Simulation summary

IrO2 in P4_2/mnm, No. 136, P bound to the O vacancy, phosphorus with 3 Ir and 1 O in its coordination shell | r2SCAN | d_min(P-Ir): 2.07 Å | d_min(P-O): 2.52 Å | off-center displacement of P from the vacancy at the nearest ideal O site: 0.07 Å